DFT results

crystal	symmetry	system	functional	remark	result
platinum (Pt)	Fm$\bar{3}$m	close-packed ledge of type A, with a fourfold microfacet, on (111)-oriented surfaces, one atomic layer in height, derived from (557) without reconstruction, steps separated by terraces of width 13.6 Å	r²SCAN+rVV10 on rescaled PBEsol geometries	run without spin, though a magnetic state lies lower; rough, as it depends on the slab's thickness; such dipoles came out smaller than the few measured ones	step dipole moment per repeat unit (positive when it reduces the work function) 0.085 D
beta-gallium oxide	C2/m	calcium dopant on a gallium site, minimum-energy configuration at every charge state	DD-r²SCAN	the supercell may bias an open shell's anisotropy; not checked against measurements	linear strain dependence of the formation energy under in-plane biaxial tension on (001), defect charge +1, Fermi level pinned at the valence band edge -294 meV/%; strain derivative of the defect formation energy under uniaxial tension along [100], charge state +1, Fermi level at the VBM -69 meV/%
the gas-phase dissociation YHEt2⁻ (rearranged) → YHEt + C2H5⁻	-	-	ωB97M-V//ωB97X-D3(BJ)	not checked against measurements	dissociation energy at 0 K 3.55 eV
gas-phase dissociative ionization e⁻ + GeEt4 → GeEt3 + C2H5⁺ + 2 e⁻	-	-	B2GP-PLYP-D3(BJ)//ωB97X-D3(BJ)	not checked against measurements	thermochemical threshold E$_{th}$(0 K) 11.34 eV
Cu$_{2}$O(100) representing native copper oxide (bridging OH density 5.6 nm⁻²) versus a-SiO$_{2}$ (OH density 4.1 nm⁻²)	-	initial uptake of tricarbonyl(trimethylenemethane)ruthenium after the inhibitor ethanol (100 Pa; a full layer wherever it stays), at 10 Pa precursor	transition-state theory on optB88-vdW//r²SCAN+rVV10 (no better than guessing on published processes)	r2SCAN+rVV10 missed its lab check on sticking probabilities; first steps on ideal surfaces, not a film's selectivity; one patch of a glass that a learned potential made; the reference surface relaxed to a lower form; the slab has a lower form; this approach missed its lab check on selectivity; uptake on oxidised Cu may be too low	log₁₀(r(oxidised Cu)/r(SiO$_{2}$)), T = 150 °C -43.4
wz-GaN with a cation-site Gd concentration of 8.33%	-	(0001) film, -1% biaxial strain, one Ga$_{44}$Gd$_{4}$N$_{48}$ SQS, single-domain	r²SCAN+rVV10	-	clamped-ion piezoelectric constant e33 -0.93 C/m2; e33 (internal-strain contribution) 1.80 C/m2; unrelaxed-ion elastic constant C33 437 GPa
a-InGaZnO (In:Ga:Zn = 4:1:1)	-	O atom (neighbours In at 2.17 Å (which has 6 O), In at 2.20 Å (6 O), In at 2.35 Å (6 O), In at 2.36 Å (5 O); 3.47 Å from the defect) at an O vacancy holding one H (charge -1; as H on metal; the missing O was bonded to 4 In; nearest metals In at 1.8 Å, In at 2.0 Å, In at 2.6 Å, In at 2.8 Å and In at 3.4 Å)	r2SCAN	not checked against measurements; a learned potential made the glass; it may ionize in a larger cell; metals trap two of the electrons, and in HSE06 such forms are almost never as stable as charge +1; without the cell's charged background, about 0.2 eV higher per unit of positive charge; with the core hole its sign may differ	O 1s binding energy shift without final-state effects, relative to the O average in the defect-free film -0.05 eV; change in the atom's initial-state O 1s binding energy on introducing the defect 0.39 eV
iPr-dad adsorbed on Si-terminated NiSi2(111)	-	iPr-dad: 1,4-diisopropyl-1,4-diazabutadiene	r²SCAN+rVV10//rev-vdW-DF2	the same calculation in rev-vdW-DF2 missed its lab check	energy of adsorption (negative = exothermic) -2.99 eV; energy of formation from CH$_{4}$(g), NH$_{3}$(g) and H$_{2}$(g) 6.41 eV